Computed values

Calculations on a substitutional vanadium impurity at the aluminum site in α-Al₂O₃ (charge +1, spin 1/2, about C1 symmetry, nucleus: Al with 6 O at 1.83 to 2.00 Å, 2.83 Å from the atom with the most spin) with HSE06 (remark: the isotropic part lacks core polarization) yield a ²⁷Al principal hyperfine constant A_ii (smallest in magnitude) of 12.0 MHz, an aluminum-27 A-tensor principal value ranked second by magnitude of 12.2 MHz and a largest-magnitude principal value of the ²⁷Al hyperfine tensor of 15.6 MHz.

With HSE06, we obtain for the Zn_Al-Hf_Al associate in AlN (charge +1, spin 1/2, about Cs symmetry, nucleus: Al with 4 N at 1.87 to 1.90 Å, 1.9 Å from the atom with the most spin, mean of 2 alike) (remark: the isotropic part lacks core polarization) a ²⁷Al principal hyperfine constant A_ii (smallest in magnitude) of -21.9 MHz, an aluminum-27 A-tensor principal value ranked second by magnitude of -24.5 MHz and a largest-magnitude principal value of the ²⁷Al hyperfine tensor of -25.2 MHz.